Task: estimate the AMSET without the carriers' screening of phonons (r2SCAN's bands fitted to HSE06's, with spin-orbit coupling) result for SrAgSb (space group #194) (temperature: 600, bands: hse06, carriers: electrons, doping: 19).
Answer: μ$_n$ at 600 K from AMSET 48 cm²/(V s), electron mobility μ$_e$ at 600 K along the second-highest-mobility axis (AMSET) 67 cm²/(V s), ratio of POP to total scattering rate for electrons in the pristine crystal at T = 600 K 93 %, 1/τ$_{POP}$ (electrons, pure crystal, 600 K) 113.0 per ps, electron mobility at n = 10¹⁹ cm⁻³ and 600 K (AMSET) 45 cm²/(V s) and AMSET n-type conductivity at 600 K for n = 10¹⁹ cm⁻³ 74 S/cm

Q: What does AMSET without the carriers' screening of phonons (r2SCAN's bands fitted to HSE06's, with spin-orbit coupling) give for LiSrBi (space group #194) (temperature: 600, bands: hse06, carriers: electrons, doping: 19)?
A: The μ$_n$ at 600 K from AMSET is 26 cm²/(V s), the electron mobility μ$_e$ at 600 K along the second-highest-mobility axis (AMSET) is 33 cm²/(V s), the ratio of POP to total scattering rate for electrons in the pristine crystal at T = 600 K is 96 %, the 1/τ$_{POP}$ (electrons, pure crystal, 600 K) is 176.6 per ps, the electron mobility at n = 10¹⁹ cm⁻³ and 600 K (AMSET) is 25 cm²/(V s) and the AMSET n-type conductivity at 600 K for n = 10¹⁹ cm⁻³ is 40 S/cm.